Simulation summary

We ran r²SCAN+rVV10 with the gap of HSE06, with independent particles on LiCa2CuN2 (space group P42/mnm, tetragonal) and found that its thin-film extinction coefficient (k) at λ = 193 nm is 1.50 and its n (film, λ = 193 nm) is 1.63.

When NdAgAs2 (space group P4/nmm, tetragonal) is calculated with r²SCAN, with independent particles, the thin-film extinction coefficient (k) at λ = 193 nm is 2.02, the n (film, λ = 193 nm) is 1.49 and the thickness for OD 3 at 193 nm is 54 nm.

When MnFe4Ga (space group P-1) is calculated with r²SCAN, with independent particles, the thin-film extinction coefficient (k) at λ = 193 nm is 1.59 and the n (film, λ = 193 nm) is 1.60.

When olivine Mn2GeS4 is calculated with r²SCAN with the gap of HSE06, with independent particles, the thin-film extinction coefficient (k) at λ = 193 nm is 1.50 and the n (film, λ = 193 nm) is 2.64.

When CoAl2Si2 (space group C2/m, monoclinic) is calculated with r²SCAN, with independent particles, the thin-film extinction coefficient (k) at λ = 193 nm is 2.88, the n (film, λ = 193 nm) is 1.20 and the thickness for OD 3 at 193 nm is 38 nm.

When Bi2Te3 (dibismuth tritelluride) (space group R-3m, rhombohedral) is calculated with r²SCAN with the gap of HSE06, with independent particles, the thin-film extinction coefficient (k) at λ = 193 nm is 1.00 and the n (film, λ = 193 nm) is 1.30.

When rutile-type iridium(IV) oxide is calculated with r²SCAN, with independent particles, the thin-film extinction coefficient (k) at λ = 193 nm is 1.28, the n (film, λ = 193 nm) is 2.35 and the thickness for OD 3 at 193 nm is 81 nm.

When Y4Sb3 (space group I-43d, cubic) is calculated with r²SCAN+rVV10, with independent particles, the thin-film extinction coefficient (k) at λ = 193 nm is 2.21, the n (film, λ = 193 nm) is 1.64 and the thickness for OD 3 at 193 nm is 49 nm.